Q: What does LDA give for Y2Nb16C9 in R3m, #160 (dopants far apart)?
A: The density of electronic states g(E) within roughly 0.4 eV on either side of the Fermi level is 0.642 states/eV per atom.

Task: estimate the HSEsol result for a (100)-oriented film of CoCu2Al4 (slab thickness of about 12 Å, indexed in the ordered cell, Al atoms nearest the surface replaced with Sn).
Answer: calculated energy band gap 0.00 eV

Task: estimate the PBEsol result for La2PTe in R3m.
Answer: minimum optical phonon frequency ω_min at the Γ point (imaginary modes negative) 101.4 cm^-1

Q: What does LDA give for CoPSe in Pca21?
A: The average electron effective mass is 1.74 m₀.